CdGa$_2$Se$_2$Te$_2$ in No. 5 was studied in HSE06, where its theoretical band gap equals 1.93 eV.